crystal; system; functional; remark; core-level In 3d5/2 binding-energy shift (relative to the substrate's own line) [eV]; initial-state part of the In 3d5/2 shift (relative to the substrate's own line) [eV]; final-state (screening) part of the In 3d5/2 shift (relative to the substrate's own line) [eV]
clean InAs(110) slab; "surface In atom (bonded to 3 As, and to C of the adsorbate; 0.1 Å below the adsorbate-free surface's top heavy atom) beside the adsorbed product of the step InMe3 → InMe2* + Me*, coverage 0.64 per nm²"; r2SCAN ΔSCF on r2SCAN+rVV10 geometries; "its lab check passed, but had no case like this; the product may have lower forms"; -0.34; -0.58; 0.24